Computed values

According to DFT-LDA, perovskite SrTiO3 ((111) film at +2% biaxial strain, space group P1, pseudocubic axes a ≤ b ≤ c) (remark: not checked against measurements; functionals give different space groups; the cell is polar, so this may be a frozen ferroelectric's response; omits the quantum motion that keeps real SrTiO3 non-polar) has a formal-charge ionic polarization of 14.4 μC/cm².